compound & symmetry & system & functional & remark & highest phonon wavenumber at q = 0 (without LO–TO splitting) [cm-1] \\
\hline
Ga4PAsSb2 & Pmm2 & +1.5% uniaxial strain along [010] & SevenNet-0+D3(BJ) (machine-learned potential) & without LO-TO splitting & 308 \\